Calculated properties

Ir deposition on an Ir(111) substrate by thermal ALD with sequential exposures to IrCl(CO)3 and then HCOOH, doses: 10 Pa for 2 s then 100 Pa for 10 s, with 5 s purges
functional: a mean-field microkinetic model on r2SCAN+rVV10//rev-vdW-DF2 (worse than guessing on published processes)
remark: this model missed its lab check; the model has no sink for the precursor's carbon, so any that stays limits growth; unlimited, CVD-like growth from an endless supply of gas
net Ir growth per cycle (400 °C): 200 atoms/nm²